Calculated properties

LAK on r2SCAN geometries predicts that an In atom (bonded to 5 O; 3.27 Å from the defect) at two interstitial H from a split H2 (charge 0; as one H on metal and a hydroxyl; the metals nearest to either H are Zn at 1.6 Å, Zn at 1.7 Å, In at 2.6 Å, Zn at 2.6 Å and In at 2.6 Å) in amorphous In-Zn oxide (In:Zn = 2:1) (remark: such values missed their lab check, which had only other elements; a learned potential made the glass) has a quadrupole coupling C_Q of ¹¹⁵In of 297 MHz. r²SCAN gives an In atom (bonded to 6 O; 3.38 Å from the defect) (the higher in coupling of 2 such) at an O vacancy (charge 0; the missing O was bonded to 2 In and 1 Ga; nearest metals In at 1.7 Å, Ga at 1.9 Å, In at 2.4 Å, In at 3.4 Å and In at 3.4 Å) in amorphous In-Ga oxide (In:Ga = 2:1) (remark: such values missed their lab check, which had only other elements; a learned potential made the glass; it may ionize in a larger cell) a quadrupole coupling C_Q of ¹¹⁵In of 141 MHz and a field-gradient asymmetry η of 0.26.